Sc6In2N (space group Fm-3m), neutral In interstitial, 36-atom cell
functional: optB88-vdW
D(E) averaged from about 0.4 eV below to about 0.4 eV above E_F: 0.926 states/eV per atom